DFT results

1. Cu20Fe2O13 (space group C2): HSE06 magnetic moment per atom 0.00 Bohr magnetons per atom
2. NiMn2Te4 (space group P2_1/c): r2SCAN+rVV10 maximum atomic magnetic moment μ_max 4.17 μB, μ_0M 0.00 T, min(E_non-FM) − E_FM -360 meV per magnetic atom
3. K2AsSe3 (space group C2/m), (001) surface: r2SCAN+rVV10 (remark: perhaps lowered by a distortion) surface energy 0.28 J/m2
4. Sr3Sn3N4 (space group C2), no spin: r²SCAN ΔH_f -0.48 eV atom⁻¹
5. Mn2FeS3 (space group P4/nmm): r²SCAN shear modulus G 38 GPa, elastic modulus (E) 95 GPa
6. Ti3VNi2 (space group Fd-3m): r²SCAN (remark: the magnetic order is undecided) magnetic moment per atom 0.45 Bohr magnetons per atom
7. In5BiSb3As (space group R3m): r2SCAN+rVV10 magnetic moment per atom 0.00 Bohr magnetons per atom
8. Bi2B9S9 (space group P-3m1): r2SCAN+rVV10 mass density 3.86 g/cm3, E_hull (compound itself excluded from the hull) 31 meV per atom, cohesive energy per atom 4.89 eV atom⁻¹
9. Ga3AlO3 (space group P2_1/c): r²SCAN mass density 4.98 g/cm3, E_hull (compound itself excluded from the hull) 73 meV per atom, cohesive energy per atom 4.81 eV atom⁻¹, DOS at the Fermi level 0.08 per eV per atom
10. Hf3Nb5S4 (space group C2/m): r²SCAN compression modulus 76 GPa
11. YV6S8 (space group P1): r²SCAN maximum atomic magnetic moment μ_max 1.71 μB, μ_0M 0.00 T, unsigned degree of spin polarisation at E_F 0.00 %
12. K4FeTe3 (space group Pnma): r²SCAN atomic volume 41.0 Å³/atom
13. CaIn2TiO6 (space group R3): r²SCAN mass density 5.52 g/cm3, E_hull (compound itself excluded from the hull) 95 meV per atom, cohesive energy per atom 5.41 eV atom⁻¹
14. Co4AgZn5 (space group P4/mmm): PBEsol (remark: the magnetic order is undecided) maximum atomic magnetic moment μ_max 0.72 μB, μ_0M 0.19 T, unsigned degree of spin polarisation at E_F 73 %, min(E_non-FM) − E_FM 3 meV per magnetic atom
15. Zn2CrS4 (space group P2_1/m): r2SCAN+rVV10 ΔH_f -0.88 eV atom⁻¹
16. ScHfMnCo3 (space group R3m): r2SCAN+rVV10 maximum atomic magnetic moment μ_max 2.85 μB, μ_0M 0.74 T, unsigned degree of spin polarisation at E_F 31 %, min(E_non-FM) − E_FM 66 meV per magnetic atom